1. GeSi2N4 [Pm], O substituting for N (site 3 of 8), 1 in 16: GGA-PBEsol substitution energy 0.04 eV
2. trigonal SnSi2 [P3m1], neutral vacant Sn site (site 1 of 4), 36-atom cell, Sn-rich: rSCAN (remark: doubtful: it includes the strain energy of another functional's geometry) formation enthalpy 2.96 eV